{"compound": "amorphous 2:1:2 indium-gallium-zinc oxide", "system": "O atom (bonded to 2 In and 2 Zn; 2.88 Å from the defect) at interstitial H (charge -1; as H on metal; nearest metals In at 1.8 Å, In at 2.0 Å, In at 3.0 Å, Ga at 3.0 Å and Zn at 3.2 Å)", "method": "r2SCAN", "remark": "not checked against measurements; a learned potential made the glass; usually not the lowest form at this charge; without the cell's charged background, about 0.2 eV higher per unit of positive charge; with the core hole its sign may differ", "initial-state chemical shift of the O 1s binding energy from its mean in the defect-free film [eV]": 0.13, "defect-induced initial-state shift in the O 1s binding energy of the same atom [eV]": -0.23}
{"compound": "amorphous 5:1:6 indium-gallium-zinc oxide", "system": "O atom (neighbours Zn at 1.91 Å (which has 4 O), In at 2.15 Å (5 O), In at 2.35 Å (6 O), In at 2.43 Å (6 O); 2.79 Å from the defect) at an O vacancy (charge +2; the missing O was bonded to 2 In and 2 Zn; nearest metals Zn at 1.9 Å, In at 2.2 Å, In at 2.3 Å, Zn at 2.6 Å and Ga at 3.2 Å)", "method": "r2SCAN ΔSCF", "remark": "not checked against measurements; a learned potential made the glass; without the cell's charged background, about 0.2 eV higher per unit of positive charge", "EB(O 1s) − ⟨EB(O 1s, defect-free film)⟩ [eV]": -0.28}
{"compound": "Ta (tantalum metal)", "space_group": "No. 229", "system": "random distribution of P on the Ta sublattice, 12.0 per 100 lattice sites, atoms at rest, averaged over directions", "method": "PBEsol + Kubo-Greenwood", "remark": "not checked against measurements; the lattice partly rebuilt itself on relaxing", "residual electrical resistivity [μΩ·cm]": 90.0, "residual resistivity per unit defect concentration [μΩ cm per % of sites]": 7.5}
{"compound": "rutile TiO₂ supercell (8 formula units) with 2 Sc and 2 Sb substituting for Ti atoms", "system": "lowest arrangement found, stress-free, space group C2/m", "method": "HSE06 on r2SCAN+rVV10 geometries", "remark": "not checked against measurements", "computed band-gap energy [eV]": 3.60}
{"compound": "[TiO(C₇H₃NO₄)(H₂O)₃] in water", "system": "pentagonal bipyramidal, singlet, ligand bound by 2 carboxyl O and 1 ring N; ligand, in any protonation state: dipicolinate", "method": "ωB97M-V/SMD//B3LYP-D4 with no outer waters", "WBI of the Ti–O bond to the ligand's carboxyl group": 0.42, "Ti-N(ring) bond order (Wiberg)": 0.39, "Ti–O(oxo) WBI": 1.98, "lowest Wiberg index between titanium and an aqua ligand": 0.17, "greatest Ti–Ow Wiberg index among the water ligands": 0.29}
{"compound": "wurtzite GaN with Ca on 16.7% of the cation sites and Ge on 16.7% of the cation sites", "system": "stress-free, one quasi-random Ga32Ca8Ge8N48 cell", "method": "LDA", "remark": "not checked against measurements", "electromechanical coupling factor kt² [%]": 2.8}
{"compound": "the reaction Al(Me-amd)(CH3)2* → Al(CH3)2* + Me-amd* on Al/Ir-terminated IrAl(110)", "system": "Me-amd: N,N'-dimethylacetamidinate", "method": "r2SCAN+rVV10//rev-vdW-DF2", "remark": "the same calculation in rev-vdW-DF2 missed its lab check", "forward activation barrier from the adsorbed reactant [eV]": 0.15, "apparent activation barrier, referenced to the gas-phase reactant [eV]": -2.10}
{"compound": "the reaction CH3C(C)N* → CH3CC* + N* on Mo(321)", "method": "rev-vdW-DF2", "remark": "not checked against measurements", "reaction energy E_rxn, non-interacting separate adsorbates [eV]": -0.82}
{"compound": "non-crystalline SiO₂ with 4.1 surface OH groups per square nanometer", "system": "reaction OctPO3H2 → C8H18O3P* + H* (by O-H scission, opening one of the surface's Si-O bonds; OctPO3H2 = octylphosphonic acid), 2.90 nm² cell, gas at 10 Pa", "method": "transition-state theory on HSE06-D3(BJ)//r2SCAN+rVV10", "remark": "r2SCAN+rVV10 missed its lab check on sticking probabilities; a lower path may exist; one patch of a glass that a learned potential made; the product can fall back, so it assumes a further step that takes 1 s; the slab has a lower form", "log10 of net reaction events per site per second at 150 °C, disregarding competing reactions": 0.8, "log10 of net reaction events per site per second at 250 °C, disregarding competing reactions": 0.5, "log10 of net reaction events per site per second at 350 °C, disregarding competing reactions": -1.8, "log10 of net reaction events per site per second at 450 °C, disregarding competing reactions": -4.0}
{"compound": "a-MoO₃ surface (4.1 OH nm⁻²) representing the native oxide of molybdenum", "system": "reaction O-H* + RuO4 → O* and (RuO4·H)*, 1.46 nm² cell", "method": "optB88-vdW//r2SCAN+rVV10", "remark": "not checked against measurements; one patch of a glass that a learned potential made", "reaction energy to the adsorbed products, relative to the separated reactants [eV]": 0.48}
{"compound": "ZnO (zinc(II) oxide)", "system": "oxygen–zinc divacancy, charge +1, spin 1/2, about C1 symmetry, nucleus: Zn with 4 O at 1.93 to 2.00 Å, 2.0 Å from the atom with the most spin, the lower in isotropic coupling's size of 2 such", "method": "PBEsol on HSE06 geometries", "remark": "the isotropic part lacks core polarization", "isotropic hyperfine coupling constant of ⁶⁷Zn [MHz]": -13.0, "b(⁶⁷Zn) (hyperfine convention A∥ = a + 2b) [MHz]": -1.67}
{"compound": "amorphous In-Ga-Zn oxide (In:Ga:Zn = 4:2:3)", "system": "In atom (bonded to 6 O; to 5 O without the defect; 2.98 Å from the defect) at interstitial H (charge +1; as a hydroxyl; nearest metals Zn at 2.3 Å, In at 2.6 Å, In at 2.6 Å, Zn at 2.6 Å and In at 3.0 Å)", "method": "LAK on r2SCAN geometries", "remark": "such values missed their lab check, which had only other elements; a learned potential made the glass; the structure isn't a minimum in HSE06; includes a lasting rearrangement of the glass", "nuclear quadrupole interaction constant C_Q(¹¹⁵In) [MHz]": 311}
{"compound": "Sn(OH)₃(OSi(OH)₃) → Sn(OH)₃(OP(O)(OH)₂) step in water (H₃PO₄ consumed, Si(OH)₄ produced)", "system": "undissociated molecules at 1 mol/L in pure water, no explicit solvent", "method": "r2SCAN-D4/SMD//B3LYP-D4", "remark": "checked against only a few measurements", "ΔG of reaction (25 °C) [kJ mol⁻¹]": -10.5}
{"compound": "second transition state in the aqueous oxidation of the Si-Si bond of Si(OH)3-SiH3 (a cluster model of silicon) by HO2⁻", "system": "2 further explicit waters, etchant at 1 mol/L, multistep oxidation; at this point: Si-O forms, Si-Si breaks, O-O breaks and H transfer", "method": "ωB97M-V/SMD//B3LYP-D4", "Wiberg bond index of the Si–Si bond to the leaving group": 0.60, "IAO charge on the central Si atom [e]": 1.65, "IAO charge on the leaving Si [e]": 0.24}
{"compound": "(001)-oriented polar orthorhombic Hf₀.₅Zr₀.₅O₂ (space group Pca2_1) between short-circuited nitrogen-terminated NbN(111) electrodes", "system": "8 cation planes thick, ordered alloy, rock-salt NbN strained to fit the film, abrupt single-domain model, polarization counted from cubic fluorite", "method": "RPBE on r2SCAN+rVV10 geometries", "remark": "not checked against measurements; an electrode reconstructed", "out-of-plane electric field in the film (negative when opposite to the polarization) [MV/cm]": 7.4}
{"compound": "gas-phase dissociative ionization e⁻ + GaCl3(PMe3) → GaCl3 + PMe3⁺ + 2 e⁻", "method": "B2GP-PLYP-D3(BJ)//ωB97X-D3(BJ)", "remark": "not checked against measurements", "thermodynamic energy threshold E_thr at 0 K [eV]": 9.35}
{"compound": "Mo(CO)₆ adsorbed on the clean m-HfO₂(-111) surface", "system": "coverage 0.76 per nm², intact", "method": "r2SCAN+rVV10", "net Bader charge of the adsorbate [e]": -0.20, "adsorption-induced vacuum level shift [eV]": 0.55}
{"compound": "the aqueous cleavage of the Zr-O bond of Zr(OH)3-OZr(OH)3 (a cluster model of ZrO2) by HF", "system": "3 further explicit waters, etchant at 1 mol/L, an alternative to the lowest path found, a path on which the metal first binds the new group", "method": "ωB97M-V/SMD//B3LYP-D4", "remark": "this method missed its lab check; the metal has fewer neighbors than in many solids, so may react far more easily than its film; the metal may hold too few waters; ωB97M-V's barriers on metals are below measured ones; forms with a further bridge, which can be much lower, were left out", "Gibbs free energy barrier at 25 °C (largest rise from the reactants or any preceding minimum) [kJ mol⁻¹]": 55.1}
{"compound": "Ge (germanium)", "system": "sulfur on a lattice site, charge +1, 1 unpaired electron, no free-carrier scattering, 1e20 defects/cm³", "method": "r2SCAN + T-matrix and Boltzmann transport", "remark": "this method missed its lab check on dopants that give free carriers; leaves out scattering by the defect's spin or reorientation; sensitive to a small gap between the defect's levels", "average mass-only phonon-defect scattering rate at 0.5 THz [ns⁻¹]": 0.0033, "average mass-only phonon-defect scattering rate at 1 THz [ns⁻¹]": 0.056, "average mass-only phonon-defect scattering rate at 1.5 THz [ns⁻¹]": 0.34, "average mass-only phonon-defect scattering rate at 2 THz [ns⁻¹]": 2.2, "average mass-only phonon-defect scattering rate at 3 THz [ns⁻¹]": 13, "average mass-only phonon-defect scattering rate at 4 THz [ns⁻¹]": 13}
{"compound": "In-Ga-O in the amorphous phase (In:Ga at. ratio 3:1)", "system": "O atom (bonded to 1 In and 2 Ga at 1.86 to 2.25 Å), defect-free, quenched sample 1", "method": "r2SCAN", "remark": "such values missed their lab check; a learned potential made the glass", "¹⁷O C_Q [MHz]": -3.92, "electric field gradient asymmetry parameter": 0.44}
{"compound": "amorphous InGaZnO4 of low density (5.24 g/cm³)", "system": "Zn atom (bonded to 4 O; 2.81 Å from the defect) at interstitial H (charge -1; as H on metal; nearest metals Ga at 1.6 Å, Zn at 2.4 Å, Zn at 2.4 Å, Zn at 2.8 Å and In at 3.0 Å)", "method": "LAK on r2SCAN geometries", "remark": "such values missed their lab check; a learned potential made the glass; usually not the lowest form at this charge", "nuclear quadrupole coupling constant C_Q of ⁶⁷Zn [MHz]": 23.6}
{"compound": "GaAl₇N₈", "space_group": "No. 8", "system": "substitutional nickel on the gallium site, an ordered alloy", "method": "r2SCAN", "number of unpaired spins in charge state +2": 1, "number of unpaired spins in charge state +1": 2, "number of unpaired spins in charge state 0": 3, "number of unpaired spins in charge state -1": 2, "number of unpaired spins in charge state -2": 1, "m_loc(Ni), q = +2, PAW-sphere projection [Bohr magnetons]": 0.71}
{"compound": "Ge-substituted Hf₀.₅Zr₀.₅O₂ in the antipolar orthorhombic Pbca structure (6.25% of cation sites) with uncompensated vacancies on 1.56% of the O sublattice", "system": "stress-free, one quasi-random Hf15Zr15Ge2O63 cell", "method": "r2SCAN+rVV10", "effective CN of O": 3.3, "mean interatomic distance from O to its bonded neighbors [Å]": 2.123}
{"compound": "the gas-phase dissociative electron attachment e⁻ + Si2H5Cl → SiH3SiHCl⁻ + H", "system": "parent molecule: chlorodisilane", "method": "PBE0-D3(BJ)//ωB97X-D3(BJ)", "remark": "not checked against measurements", "thermodynamic energy threshold E_thr at 0 K [eV]": 1.51}